Computed values

SiH2I2* → SiHI2* + H* on NiSi(111) (Ni/Si-terminated) with 1.9 nm⁻² of preadsorbed N,N'-dimethylacetamidinate, 1.54 nm² cell, Me-amd: N,N'-dimethylacetamidinate by RPBE//rev-vdW-DF2 (remark: a pose with a barely broken bond is lower; an adsorbed state may be short-lived; it may split as it lands; the layer rearranges into a higher form than its reference, and a lower one may exist; the search may have missed a lower arrangement of the layer; getting through the layer probably has a higher barrier; only an estimate, as no saddle converged; the reactant is unbound in this method, so this means little) -> forward barrier Ea,fwd, referenced to the adsorbed reactant 0.59 eV
non-crystalline In–Ga–Zn oxide with [In]:[Ga]:[Zn] = 2:1:2, H atom (neighbours Zn at 1.64 Å (which has 3 O), Ga at 1.66 Å (4 O), In at 2.23 Å (4 O); nearest O at 2.33 and 2.48 Å) at an O vacancy with one H 3.6 Å away (charge 0; as H on metal; the missing O was bonded to 1 In, 1 Ga and 1 Zn; the metals nearest to the vacant site are In at 1.9 Å, In at 2.0 Å, In at 2.1 Å, In at 3.3 Å and In at 3.8 Å) by r2SCAN (remark: a learned potential made the glass; this form is never the stable one in HSE06) -> s-channel spin population in the atom's projector augmented-wave sphere 0.005 electrons
magnesium oxide, lithium–vacancy defect pair (Li_{Mg}–Vac_{Mg}), charge 0, spin 1/2, about C2v symmetry, nucleus: Li with 6 O at 1.90 to 2.23 Å, part of the defect, 2.07 Å from the atom with the most spin by HSE06 -> smallest-magnitude principal value of the ⁷Li hyperfine tensor -1.78 MHz, ⁷Li A-tensor eigenvalue with the second-largest absolute value -8.47 MHz, ⁷Li principal hyperfine coupling constant of largest magnitude -10.9 MHz
HfO2 (polar orthorhombic Pca2₁) doped with Ba on 6.25% of the cation sublattice and charge-balanced by vacancies on 3.12% of O sites, in-plane lattice fixed to the polar phase's (001) plane at 0% biaxial strain, most stable orientation of this phase, one Hf30Ba2O62 special quasirandom structure by HSE06 on r²SCAN+rVV10 geometries (remark: not checked against measurements) -> shift of the highest occupied level from its position in the polar Pca2_1 film, using anion alignment 0.00 eV, ΔE_CBM vs polar Pca21 film (anion alignment) 0.00 eV
(111)-oriented germanium in which every top surface atom carries one H atom, etch step (*Ge)SiBr3 + HF(g) + H2O(g) → *GeH + H2O(g) + SiBr3F(g) (HF breaking the last Si-Ge back bond, with H2O as the proton's relay), cell area 1.25 nm² by HSE06-D3(BJ)//r²SCAN+rVV10 (remark: r2SCAN+rVV10 missed its lab check on barriers; a higher saddle may lie on the way; the saddle covers only a later part of the step; the saddle covers only part of the step) -> activation energy of the reverse reaction starting from the adsorbed products 2.02 eV
a-InGaZnO4 at a low density of 4.75 g/cm³, O atom (bonded to 2 Ga and 1 Zn; to 1 In, 2 Ga and 1 Zn without the defect; 3.96 Å from the defect) at an O vacancy (charge +2; the missing O was bonded to 1 In and 3 Zn; nearest metals Zn at 2.0 Å, Zn at 2.5 Å, In at 2.5 Å, Zn at 2.9 Å and Zn at 3.2 Å) by HSE06 on r²SCAN geometries (remark: such values missed their lab check; a learned potential made the glass) -> nuclear quadrupole coupling constant C_Q of ¹⁷O 2.56 MHz
gas-phase dissociation VCl3(OtBu) → VCl2(OtBu) + Cl by B2GP-PLYP-D3(BJ)//ωB97X-D3(BJ) (remark: not checked against measurements) -> 0 K bond dissociation energy 3.39 eV
single H atom on freestanding graphene with one O-substituted nanopore (six-carbon ring removed, all 6 rim C atoms replaced) by r²SCAN+rVV10 (remark: barely checked against measurements) -> binding energy Eb at the lowest-energy site (with respect to the isolated atom, positive for binding) 1.56 eV, formation energy at the deepest site with ½ H2 as reference 0.77 eV, deepest-site energy with respect to the adsorbed atom on the undefected layer -0.71 eV
corundum-type gallium oxide, zinc interstitial (Zn_{i}), in the q = +2 charge state by PBEsol (partly with r²SCAN force constants) + T-matrix (remark: not checked against measurements; the defect's scattering is probably a little low; a charged defect's resonance can depend on the cell's size) -> lowest resonance frequency in phonon scattering from the phase shifts, including broad resonances 2.9 THz
Si-N bond breaking by aqueous NH4⁺/HF2⁻ etchant in the Si nitride model cluster Si(NHSiH3)2(NH2)-NHSiH3, associative mechanism, 3 additional explicit waters, preformed etchant complex at 1 mol/L by LC-ωPBE-D3(BJ)/SMD//B3LYP-D4 (remark: this method missed its lab check; the change with temperature is unreliable; probably overstates the barrier, as another protonated group would leave first; ωB97M-V's Si-N barriers are far below those from measured etch rates) -> decadic logarithm of the Eyring–Polanyi rate per bond in s⁻¹ at 80 °C with the pre-formed etchant complex at 1 mol dm⁻³ 6.2
alpha-quartz silica, boron–nitrogen defect pair (B_{Si}–N_{O}), most favourable atomic arrangement for each defect charge by HSE06 (remark: the spin is unsure; the supercell may bias an open shell's anisotropy; not checked against measurements) -> ΔEf (q = 0) at a hydrostatic volume change ΔV/V0 = -1.5% -25 meV, ΔEf (q = 0) at a hydrostatic volume change ΔV/V0 = +1.5% 25 meV, ΔE_form (-2% biaxial strain, (001) plane, q = 0) -56 meV, ΔE_form (+2% biaxial strain, (001) plane, q = 0) 56 meV, strain-induced shift in formation energy for the lowest-energy defect orientation, uniaxial stress along [100], -1% strain, q = 0 -29 meV, strain-induced shift in formation energy for the lowest-energy defect orientation, uniaxial stress along [100], +1% strain, q = 0 4 meV
the reaction SiBrI2* → SiBrI* + I* on Si-terminated ZrSi2(021) (axes c < a < b) by harmonic transition-state theory on rev-vdW-DF2 (remark: this method missed its lab check on barriers; no saddle, as the path falls straight to the products) -> log10 of the forward rate coefficient in s⁻¹ at 200 °C 12.8, log10 of the forward rate coefficient in s⁻¹ at 300 °C 12.7, log10 of the forward rate coefficient in s⁻¹ at 400 °C 12.6, base-10 logarithm of the per-site reverse rate constant in s⁻¹ at 300 °C and unit coverages 4.5